According to DFT-PBE, the (110) face of cubic NbC (niobium carbide) (space group F-43m, cubic) (8.6 Å thick film) has a work function of 3.95 eV. In the lab, NbC (Fm-3m) shows a work function of 3.8 eV.

According to HSE06@PBE, the (110) face of tetragonal BaSrO2 (barium strontium oxide) (space group P4/mmm, tetragonal) (13.6 Å thick film) has an ionization potential of 4.26 eV.

At the DFT (r2SCAN) level, the (001) face of monoclinic AuIn2Sb2 (gold indium antimonide) (space group P2/c, monoclinic) (8.6 Å thick film) shows a work function of 4.27 eV.

According to SCAN, rhombohedral MgGeTi2O6 (space group R3, rhombohedral) has an electron effective mass of 2.35 m_e.

According to PBE+D3(BJ), In on the Ga site (In_Ga) (next to 4 As) in tetragonal Ga3As2Sb (space group I-4m2, tetragonal) (1 in every 15 substituted) has a substitution energy of 0.25 eV.

According to DFT-PBEsol, a (311) film of Rh (about 11 Å thick, with Ru for the outermost Rh) has a density of states within about 0.2 eV of the Fermi level of 1.541 states/eV per atom.

At the DFT-PBE level, Sn on the Si site (Sn_Si) in C54-TiSi2 (4.17% Sn doping, -3% biaxial strain in the (010) plane) shows a density of states within about 0.4 eV of the Fermi level of 0.353 states/eV per atom.

At the EAM (force field) level, B11 TiAg(110) (space group P4/nmm, tetragonal) (8.1 Å thick film) shows a surface energy of 1.18 J/m2.

According to BLYP, a nanosheet of HfZrV2S8 (hafnium zirconium vanadium sulfide) has a density of states within about 0.4 eV of the Fermi level of 0.459 states/eV per atom, a spin polarisation near the Fermi level of 81.79 % and a largest spin moment on one atom of 1.042 μB.

According to DFT-PBE, rhombohedral Hf3ZrCN3 (space group R3m, rhombohedral) has a lattice constant a of 3.240 Å and a lattice constant c of 31.75 Å.

At the DFT-PBEsol level, trigonal Lu-Sc-Os compound LuSc3Os8 (space group P3m1, trigonal) shows a density of states within about 0.4 eV of the Fermi level of 0.898 states/eV per atom and an energy of mixing from LuOs2 and ScOs2 in the P63/mmc structure of 1.578 meV/atom.

According to DFT-PBE, the (110) face of cubic ZrPtSi (zirconium platinum silicide) (space group F-43m, cubic) (4.3 Å thick film) has a work function of 3.77 eV.